{"compound": "Ni(CH3C(CH2)CH3)(tmeda)Cl adsorbed on Al-terminated Ni2Al3(10-11)", "system": "tmeda: tetramethylethylenediamine", "method": "rev-vdW-DF2", "remark": "a pose with a barely broken bond is lower; some starts fell apart, so it may be short-lived", "shortest bond from adsorbate Cl to surface Al [Å]": 2.31, "longest Ni-C bond length within the adsorbate [Å]": 2.00, "longest C-C bond length within the adsorbate [Å]": 1.52, "longest Ni-N bond length within the adsorbate [Å]": 2.19, "longest C-N bond length within the adsorbate [Å]": 1.48, "Ni-Cl bond length within the adsorbate [Å]": 2.33}